When CuAsTe2 in Pnma, orthorhombic is calculated with r2SCAN+rVV10, the energy of formation is 0.00 eV per atom.
We ran r2SCAN+rVV10 on InSbSe in Pm, monoclinic and found that its energy of formation is -0.41 eV per atom.
We ran r2SCAN+rVV10 on Ba4Bi2S in Pbam, orthorhombic and found that its energy of formation is -1.44 eV per atom.
We ran DFT (r2SCAN) on LuBeCrO4 in Pnma and found that its energy of formation is -3.01 eV per atom.
When RuVO4 in P21 is calculated with DFT (r2SCAN), the energy of formation is -1.93 eV per atom.
We ran DFT (r2SCAN) on LiSc5Zr3N9 in Cm, monoclinic and found that its energy of formation is -2.01 eV per atom.
When NbGaSi in Cmcm is calculated with rev-vdW-DF2, the energy of formation is -0.44 eV per atom.
We ran hybrid DFT (HSE06) on TaSbO4 in Cc, monoclinic and found that its energy of formation is -2.27 eV per atom.
We ran r2SCAN+rVV10 on GaAl2As3 in I-4m2 and found that its energy of formation is -0.55 eV per atom.
We ran DFT (r2SCAN) on Ca2PbTi2Ta2O12 in P1, triclinic and found that its energy of formation is -3.09 eV per atom.
When chalcopyrite-ordered InGaAs2 is calculated with hybrid DFT (HSE06), the energy of formation is -0.39 eV per atom.
We ran DFT (r2SCAN) on AuO in P42/mmc and found that its energy of formation is 0.05 eV per atom.
We ran DFT (r2SCAN) on TbNbO4 in P2/c and found that its energy of formation is -3.47 eV per atom.
When Mg3WON3 in Pm-3m, cubic is calculated with DFT (r2SCAN), the energy of formation is -1.39 eV per atom.
We ran DFT (r2SCAN) on CuHfZr3Ta3O16 in P1, triclinic and found that its energy of formation is -3.18 eV per atom.
When LiLa2NbO6 in P2_1/c, monoclinic is calculated with DFT (r2SCAN), the energy of formation is -3.32 eV per atom.
Experiment gives Mg3N2 (Ia-3) a formation enthalpy of -460.66 kJ/mol (298 K). When magnesium nitride in P-3m1, trigonal is calculated with hybrid DFT (HSE06), the energy of formation is -0.65 eV per atom.
We ran DFT (r2SCAN) on CsCuZnTe2 in I-4m2, tetragonal and found that its energy of formation is -0.67 eV per atom.
When BiSn4PTe4 in C2/m, monoclinic is calculated with DFT (r2SCAN), the energy of formation is -0.17 eV per atom.
When LuNbO3 in Ima2 (no spin) is calculated with r2SCAN+rVV10, the energy of formation is -3.35 eV per atom.
We ran r2SCAN+rVV10 on Ge4Re3Te3 in Im-3m, cubic and found that its energy of formation is 0.10 eV per atom.
When Cd4SbP3 in Pc, monoclinic is calculated with DFT (r2SCAN), the energy of formation is -0.11 eV per atom.
When Sr6CaBi2F10 in I4/mmm, tetragonal is calculated with DFT (r2SCAN), the energy of formation is -3.57 eV per atom.
As measured, TaSi2 (P6222) has a formation enthalpy of -27.9 kcal/mol (298 K). We ran r2SCAN+rVV10 on hexagonal tantalum disilicide and found that its energy of formation is -0.49 eV per atom.